Calculated properties

HISS gives silicon dangling bond with two Si neighbors and one O neighbor, near the interface of a HfO₂/SiO₂ bilayer on Si(001) (0.6 Å into the Si from interface 1, the upper (001) face of Si against SiO2, total charge 0, reaction: Si-H → bare Si + H on a nearby anion) (remark: one path at one site in one model; the products have a lower arrangement; the same calculation in HSE06 missed its lab check) a reverse barrier of 0.10 eV and a reaction energy (final less initial state) of 3.42 eV.
HISS gives a regular Al-Sn bond near the interface of amorphous Al2O3 on SnO(001) (0.7 Å into the SnO from interface 1, total charge 0, reaction: Al-Sn + H2O → Al-OH + H-Sn) (remark: one path at one site in one model; an end point may not be fully relaxed; not checked against measurements) a reverse barrier of 1.62 eV.
rev-vdW-DF2//r2SCAN+rVV10 predicts that the reaction O-Hf(NEtMe)3* + AcOH → O-Hf(NEtMe)2(OAc)* + HNEtMe (co-reactant's ligand exchange; following O-H* + Hf(NEtMe)4 → O-Hf(NEtMe)3* + HNEtMe; the grafted Hf is bonded to one O and one OH of the surface) on alpha-cristobalite SiO₂ (101) surface, single silanol coverage 4.9 /nm² (1.63 nm² cell) (remark: r2SCAN+rVV10 missed its lab check on barriers; a higher saddle may lie on the way; other bonds change too; the saddle may be that of another motion) has a reverse barrier (from the adsorbed products) of 1.42 eV.
HISS predicts that O-vacancy defect near the interface of an amorphous HfO₂ film on amorphous InGaZn₄O₇ (2.9 Å into the amorphous InGaZn4O7 from interface 2, total charge +2, reaction: H in the O vacancy + H on a nearby anion → the vacancy + H2) (remark: one path at one site in one model; not checked against measurements) has a reverse barrier of 0.13 eV.
HSE06 gives near-interface Si dangling bond (back bonds: 2 Si, 1 O) in HfO₂ on Si(001) (0.6 Å into the Si from interface 2, the lower (001) face of Si against HfO2, total charge +1, reaction: Si-H → bare Si + H in a nearby bond) (remark: one path at one site in one model; this method missed its lab check) a reverse barrier of 0.58 eV.
HSE06 gives O-vacancy defect near the interface of an amorphous HfO₂ film on amorphous In₃GaZn₂O₈ (2.8 Å into the amorphous In3GaZn2O8 from interface 2, total charge +1, reaction: H in the O vacancy → the vacancy + H on a nearby anion) (remark: one path at one site in one model; the products have a lower arrangement; not checked against measurements) a reverse barrier of 0.96 eV.
rev-vdW-DF2//r2SCAN+rVV10 predicts that the etch step (*Ge)(*Si)(*SiH)SiF + HF(g) + H2O(g) → (*Si)(*SiH)SiF2 + *GeH + H2O(g) (HF breaking the Si-Ge back bond, with H2O as the proton's relay; Ge in place of one of the site's Si neighbours) on Si(100)-(2×1), with one H on each dimer atom (1.18 nm² cell) (remark: r2SCAN+rVV10 missed its lab check on barriers; a higher saddle may lie on the way; the saddle covers only a later part of the step; the saddle covers only part of the step) has a reverse barrier (from the adsorbed products) of 1.15 eV.
HISS gives host-network oxygen near the interface of a-InGa₃Zn₂O₈ covered by a-Al₂O₃ (1.6 Å into the amorphous InGa3Zn2O8 from interface 2, total charge +1, reaction: O-H → H on another O, sought towards the channel's middle) (remark: one path at one site in one model; the products have a lower arrangement; not checked against measurements) a reverse barrier of 0.08 eV and a reaction energy (final less initial state) of 0.61 eV.
r2SCAN predicts that O-vacancy defect near the interface of an amorphous HfO₂ film on amorphous InGa₃Zn₂O₈ (0.1 Å into the amorphous HfO2 from interface 2, total charge +2, reaction: H in the O vacancy + H on a nearby anion → the vacancy + H2) (remark: one path at one site in one model; not checked against measurements) has a reverse barrier of 0.22 eV.
HSE06 gives an O vacancy close to the SiO₂/GaN interface for the two polar orientations of GaN (0.7 Å into the amorphous SiO2 from interface 1, the Ga face, (0001), of GaN against SiO2, total charge +2, reaction: H in the O vacancy + H on a nearby anion → the vacancy + H2) (remark: one path at one site in one model; not checked against measurements) a reverse barrier of 0.96 eV.
HISS predicts that a Si₂Ge≡Si• centre near the HfO₂/SiO₂/Si₀.₇₅Ge₀.₂₅(001) interface, Si₀.₇₅Ge₀.₂₅ pseudomorphically strained to Si (0.4 Å into the Si0.75Ge0.25 from interface 1, the upper (001) face of Si0.75Ge0.25 against SiO2, total charge 0, reaction: Si-H → bare Si + H in a nearby bond) (remark: one path at one site in one model; the products have a lower arrangement; the same calculation in HSE06 missed its lab check) has a reverse barrier of 0.76 eV and a reaction energy (final less initial state) of 2.06 eV.
HSE06 predicts that a Ga dangling bond (backed by two As and one O) near the interface of Al2O3 on Ga-terminated GaAs(001) (0.8 Å into the GaAs from interface 1, the upper cation-terminated (001) face of GaAs against Al2O3, total charge +1, reaction: Ga-H → bare Ga + H in a nearby bond) (remark: one path at one site in one model; the bonds that change differ from those named; the products have a lower arrangement; not checked against measurements) has a reverse barrier of 0.20 eV.